DFT results

Within HSE06, the (010) surface of Hg2Zn3Te5 (space group Cm) (6.6 Å film) is found to have a surface energy of 0.22 J/m^2.

Within mBEEF, the (100) surface of Pt5Ni4 (space group C2/m, monoclinic) (8.0 Å film) is found to have a density of states within about 0.2 eV of the Fermi energy of 0.749 states/eV per atom, a spin polarisation of the electronic states near the Fermi level of -36.42 % and a maximum spin magnetic moment on a single atom of 1.179 Bohr magnetons.

Within r²SCAN, the (010) surface of FeNi5 (space group Cmmm, orthorhombic) (10.4 Å film) is found to have a density of states within about 0.2 eV of the Fermi energy of 0.744 states/eV per atom and a maximum spin magnetic moment on a single atom of 3.063 Bohr magnetons.

The neutral point defect S_Mo in a sheet of WMoS4 (24-atom cell) was studied in LDA, where its CBM depth below vacuum equals 5.14 eV.

Within HSE06, hexagonal hafnium diboride is found to have a density of states within about 0.4 eV of the Fermi energy of 0.080 states/eV per atom.

Within PBEsol, the neutral point defect V_Pt in PtAl3 (space group Cmcm, orthorhombic) (32-atom cell, Al-rich) is found to have a ΔEf of 1.14 eV.

Within r²SCAN, the (001) surface of Ti2Rh (space group Cmcm, orthorhombic) (4.3 Å film) is found to have a density of states within about 0.2 eV of the Fermi energy of 1.369 states/eV per atom.

The (110) surface of Y4ScSe4 (space group I4/m, tetragonal) (12.3 Å film) was studied in SevenNet-l3i5 (machine-learned potential), where its surface energy equals 0.52 J/m^2.

Within LDA+SOC, the point defect Sb_Ge (next to 3 Si and 1 Sn) in SnSi5Ge6 (space group P2, monoclinic) (1 in 12) (remark: doubtful: it includes the strain energy of another functional's geometry) is found to have an energy of substitution of 0.86 eV.

Within HSE06, the point defect C_N (site 2 of 6) in Zr4TiNbN6 (space group P3m1, trigonal) (1 in 24) (remark: doubtful: it includes the strain energy of another functional's geometry) is found to have an energy of substitution of 1.25 eV.

The (001) surface of CoNi2Al2 (space group I4/mmm, tetragonal) (21.5 Å film) was studied in HISS, where its calculated Eg equals 0.00 eV.

Within r2SCAN+rVV10, the point defect Hg_Zn in Ba3Au2Zn2P4 (space group P-3m1, trigonal) (1 in 8) is found to have an energy of substitution of 0.64 eV.

A freestanding sheet of ZrTiSe4 (space group C2/m, monoclinic) (1 layer) was studied in r2SCAN+D3(BJ), where its CBM depth below vacuum equals 5.44 eV.

The point defect Ti_Nb in TaNbRu4Rh2 (space group P4/mmm, tetragonal) (1 in 4) was studied in r2SCAN+rVV10, where its density of states within about 0.4 eV of the Fermi energy equals 0.939 states/eV per atom.

Measurements on TeO2 (P41212) find a = 4.81, c = 7.613 Å (paratellurite, tetragonal). paratellurite (tellurium dioxide) was studied in r²SCAN, where its unit-cell edge length a equals 4.845 Å and its length of lattice vector c equals 7.702 Å.

SrY2O4 (space group Fd-3m) was studied in BLYP, where its me* equals 0.44 m₀.